r2SCAN+U run on Cu2O3Zn in Pmmn finished: average Bader volume of Cu = 9.6 Å³, average Bader volume of Zn = 8.9 Å³, average Bader volume of O = 11.0 Å³
r2SCAN run on Mg8PtIn2 in Immm finished: average Bader volume of Mg = 8.0 Å³, average Bader volume of Pt = 59.7 Å³, average Bader volume of In = 54.7 Å³
r2SCAN run on Co5Ga4Zn in P4/mmm finished: average Bader volume of Co = 12.0 Å³, average Bader volume of Zn = 11.3 Å³, average Bader volume of Ga = 11.4 Å³
r2SCAN run on In5Pt2Sc4 in P2/m finished: average Bader volume of Sc = 11.8 Å³, average Bader volume of Pt = 25.3 Å³, average Bader volume of In = 27.7 Å³
r2SCAN+rVV10 run on SSeTeY2 in C2/m finished: average Bader volume of Y = 16.0 Å³, average Bader volume of Te = 48.4 Å³, average Bader volume of Se = 31.5 Å³, average Bader volume of S = 32.0 Å³
r2SCAN run on ZrNb3Rh6 in P21/m finished: average Bader volume of Zr = 12.5 Å³, average Bader volume of Nb = 13.2 Å³, average Bader volume of Rh = 17.2 Å³
r2SCAN run on LaMgPd4Zn2 in R-3m finished: average Bader volume of La = 22.2 Å³, average Bader volume of Mg = 5.2 Å³, average Bader volume of Pd = 21.5 Å³, average Bader volume of Zn = 13.9 Å³
r2SCAN run on Ag2In2La3 in C2/m finished: average Bader volume of La = 26.5 Å³, average Bader volume of Ag = 27.1 Å³, average Bader volume of In = 37.0 Å³